ordered KBr0.25Cl0.75 (Pm-3m) / r2SCAN+D3(BJ) (remark: doubtful: it includes the strain energy of another functional's geometry) / excess enthalpy over a mechanical mixture of Fm-3m KCl and Fm-3m KBr 8.188 meV/atom